Simulation summary

LiAg7(001) surface (space group P4/mmm, tetragonal) | DFT (r2SCAN) | E_surf: 1.0 J m-2
Ag4TeSe5(101) surface (space group P1, triclinic) | DFT (r2SCAN) (remark: perhaps lowered by a distortion) | E_surf: 0.2 J m-2